DFT results

magnesium zinc sulfide (MgZnS2) (I-42d), (110) facet, film thickness 5.9 Å | BLYP | electron affinity: 2.70 eV
Ga2SiS (110) surface (I-42d), film thickness 11.7 Å | PBEsol+D3(BJ) | electron affinity: 4.17 eV
cesium borohydride, thin film exposing the (001) face, thickness ≈ 14 Å, indices referred to the ordered cell | PBEsol+D3(BJ) | electron affinity: 1.07 eV
GaO (Immm), (010) surface, 9.9 Å film | hybrid DFT (HSE06) | electron affinity: 2.65 eV
RbCaCl3 (P4/mbm), (100) surface, 11.0 Å film | DFT-LDA | electron affinity: 2.69 eV
Rb2CdFCl3 (100) surface (Immm), film thickness 11.1 Å | DFT (PBEsol) | electron affinity: 2.70 eV
MgCdSeTe (Cc), (010) surface, 13.2 Å film | DFT (r2SCAN) | electron affinity: 3.68 eV
strontium ruthenium hydride (Sr2RuH6) (Fm-3m), (110) facet, film thickness 8.0 Å | DFT (PBEsol) | electron affinity: 2.10 eV
cadmium zinc sulfide (CdZn2S3) (P31m), (10-10) facet, film thickness 17.5 Å | SG4 | electron affinity: 3.88 eV
mercury zinc sulfide (Hg4ZnS5) (I-4m2), (100) facet, film thickness 4.1 Å | HSE12 | electron affinity: 3.65 eV
lithium terbium selenide (LiTbSe2) (R-3m), (11-20) facet, film thickness 4.0 Å | DFT (r2SCAN) | electron affinity: 3.95 eV
magnesium mercury zinc telluride (MgHgZnTe3) (Cm), (010) facet, film thickness 6.7 Å | DFT (r2SCAN) | electron affinity: 3.52 eV
lithium lutetium telluride (LiLuTe2) (P-3m1), (11-20) facet, film thickness 6.3 Å | TASK | electron affinity: 2.90 eV
CrAlSe3 (Cmc21), sheet, 1 layer | DFT (r2SCAN) | electron affinity: 5.06 eV
LaSnSbO6 (11-20) surface (P312), film thickness 5.3 Å | DFT (r2SCAN) | electron affinity: 4.39 eV
SbSeCl (P3m1), freestanding sheet, thickness of 4 layers | DFT-LDA (remark: doubtful) | electron affinity: 4.56 eV